Q: What does DFT-r2SCAN give for interstitial Sn in amorphous Si<sub>4</sub>O<sub>5</sub>N<sub>2</sub> (charge 0, mean over cells' lowest sites) (remark: this method missed its lab check; a learned potential made the glass)?
A: The d<sub>min</sub>(Sn–X), X = any neighbouring atom is 2.10 Å.

Q: What does DFT-r2SCAN give for Sn on Si's site at the C core of the Frank partial of vacancy type in SiC [P63mc] (4H polytype, Burgers vector 1/4[0001], line along ⟨11-20⟩, fault plane (0001), lowest core structure found, one defect per 12.3 Å of line)?
A: The shortest bond length of Sn at the dislocation core in the 0 charge state is 2.09 Å, the Löwdin atomic charge of Sn at the dislocation core (defect charge state 0) is 1.01 e, the distance from the dislocation core center to the most stable site, q = 0 is 2.5 Å and the excess Voronoi volume of its most stable site in the clean dislocation core, for charge state 0 is 10.4 %.

Q: What does DFT-r2SCAN give for interstitial Sn in amorphous Si<sub>2</sub>N<sub>2</sub>O (charge +2, mean over cells' lowest sites) (remark: this method missed its lab check; a learned potential made the glass; the guest binds to a flaw of the glass in some cells)?
A: The d<sub>min</sub>(Sn–X), X = any neighbouring atom is 2.14 Å.

Q: What does DFT-PBEsol give for Sn solute substituting for Ta at the 71° mixed dislocation with Burgers vector 1/2⟨111⟩ in tantalum metal [Im-3m] (Burgers vector 1/2⟨111⟩, line along ⟨111⟩, glide plane (110), one defect per 8.5 Å of line)?
A: The distance between Sn and its closest neighboring atom in the bulk is 2.88 Å and the q_Löwdin(Sn), bulk is -0.32 e.